First-principles data

## TiMoSi4 (No. 123)
GGA-PBEsol results
resistivity ρ at 300 K: 20.8 μΩ-cm

## SrNiGaGe2 (No. 107)
GGA-PBEsol results
resistivity ρ at 300 K: 16.9 μΩ-cm

## La2ZnGe (No. 225)
GGA-PBEsol results
resistivity ρ at 300 K: 48.5 μΩ-cm

## LaScAsTe (No. 160)
GGA-PBEsol results
resistivity ρ at 300 K: 54.2 μΩ-cm